Simulation summary

- Li2InCl5 in No. 87: DFT-PBE elastic constant C11 44.97 GPa, elastic constant C12 6.26 GPa, elastic constant C13 11.73 GPa, elastic constant C33 49.97 GPa, elastic constant C44 -3.26 GPa
- RbKO in P4/nmm: DFT-PBEsol formation energy -0.94 eV per atom
- ScAl2N3 in No. 156: AM05 volume 11.8 Å³ per atom
- titanium(IV) oxide(B) in No. 12, ε_biax = +0.8% in the (001) plane: DFT-PBE calculated smallest direct gap 2.881 eV [observed: unstrained TiO2 (anatase, I41/amd): smallest direct gap 3.5 eV]
- CaZrO2I2 in No. 99, pressurized to 1 GPa: DFT-PBEsol mean electron effective mass 0.74 electron masses
- monoclinic GaAlO3 in C2/m, -1% biaxial strain in the (001) plane: DFT-PBEsol hole mass (harmonic mean over directions) 3.323 m_e, energy relative to the unstrained cell 2.525 meV/atom, mean in-plane stress, positive in tension -3.638 GPa
- Si2GeSn in No. 6: DFT-PBE shortest distance from Si to its first shell of neighbours 2.371 Å, longest distance from Si to its first shell of neighbours 2.649 Å
- Ta2NbSi6 in No. 21: r2SCAN+rVV10 density of states within about 0.2 eV of the Fermi level 0.320 states/eV per atom
- hafnium titanate in No. 109, pressurized to 15 GPa: DFT (r2SCAN) lattice constant a 6.515 Å, lattice constant c 6.097 Å, density 7.451 g/cm³, mean distance to the nearest neighbour 1.940 Å, mean distance from the Ti site to its 6 nearest neighbours 1.942 Å [observed: HfTiO4 (Pbcn) at ambient pressure: density 7.21 g/cm³]
- Nb4BPTe2 in No. 164, ε_biax = -0.75% in the (0001) plane: DFT-PBE density of states within about 0.2 eV of the Fermi level 0.582 states/eV per atom, energy relative to the unstrained cell 1.096 meV/atom, mean in-plane stress, positive in tension -1.109 GPa
- MoNbTi2O8 in No. 12, ε_biax = -2% in the (010) plane: SevenNet-0 (machine-learned potential) energy relative to the unstrained cell 8.419 meV/atom, mean in-plane stress, positive in tension -5.896 GPa
- elpasolite dipotassium sodium aluminum hexafluoride: PBE+D3(BJ) mean electron effective mass 0.54 electron masses
- LiAgAu2Br8 in No. 2: SevenNet-0+D3(BJ) (machine-learned potential) volume 26.2 Å³ per atom
- ScInN2 in No. 166: DFT (r2SCAN) hole mass (harmonic mean over directions) 0.430 m_e
- Ti3SiSe8 in No. 12: DFT-PBEsol density 5.392 g/cm³, mean distance to the nearest neighbour 2.480 Å, lattice constant a 11.06 Å, lattice constant b 7.137 Å, lattice constant c 6.268 Å, β of the conventional cell 90.96 °
- zinc silicon nitride in No. 156, pressurized to 6 GPa: GW (G0W0 from PBE) calculated smallest direct gap 1.970 eV